Calculated properties

CdSiP$_2$ in I$\bar{4}$2d, No. 122, external pressure of 0.5 GPa
functional: HSE06
computed band gap E$_g$: 2.02 eV
expt.: CdSiP2 (chalcopyrite, I-42d) at ambient pressure: band gap 2.2 eV (0 K)